Q: What does DFT (PBE) give for BaPbSn2O6 (space group Amm2) (-1.6% equibiaxial strain in (001))?
A: The longest distance from Pb to its first shell of neighbours is 2.455 Å and the strain normal to the (001) plane is 1.060 %.

Task: estimate the r2SCAN meta-GGA result for Pb3ZrTi2O9 (space group Pmm2) (-1% biaxial strain in the (100) plane).
Answer: longest distance from Pb to its first shell of neighbours 2.899 Å and strain normal to the (100) plane 0.761 %

Task: estimate the DFT (PBE) result for SnPbGeSi3N8 (space group Pm) (-2% biaxial strain in the (001) plane).
Answer: longest distance from Pb to its first shell of neighbours 2.248 Å and strain normal to the (001) plane 1.386 %

Q: What does DFT (PBEsol) give for BaPb (space group Cmcm) (-1.6% equibiaxial strain in (001))?
A: The longest distance from Pb to its first shell of neighbours is 3.112 Å and the strain normal to the (001) plane is 1.077 %.

Task: estimate the DFT (PBE) result for Pb2ZrTiO6 (space group Pmm2).
Answer: longest distance from Pb to its first shell of neighbours 2.934 Å

Task: estimate the DFT (PBEsol) result for Pb3Sn2TiO9 (space group Pm) (+0.8% equibiaxial strain in (001)).
Answer: longest distance from Pb to its first shell of neighbours 2.690 Å and strain normal to the (001) plane -0.671 %

Q: What does DFT (PBE) give for MgPb2S2Se (space group Imm2) (+0.5% equibiaxial strain in (100))?
A: The longest distance from Pb to its first shell of neighbours is 3.168 Å and the strain normal to the (100) plane is -0.331 %.

Task: estimate the r2SCAN meta-GGA result for Pb3Zr2TiO9 (space group Amm2).
Answer: longest distance from Pb to its first shell of neighbours 2.795 Å

Task: estimate the DFT (PBE) result for Pb3Ti2SnO9 (space group Pm) ([010] axis strained uniaxially by -1.6%).
Answer: longest distance from Pb to its first shell of neighbours 2.950 Å and mean transverse strain 0.789 %

Q: What does r2SCAN+rVV10 give for Pb2BiNbO6 (space group Pmm2) (at 4 GPa)?
A: The longest distance from Pb to its first shell of neighbours is 2.785 Å and the change in volume is -5.873 %.

Task: estimate the DFT (PBEsol) result for Au2PbP2 (space group Cmcm).
Answer: longest distance from Pb to its first shell of neighbours 3.245 Å

Q: What does DFT (PBEsol) give for SrPbTi2O6 (space group Pmm2)?
A: The longest distance from Pb to its first shell of neighbours is 2.567 Å.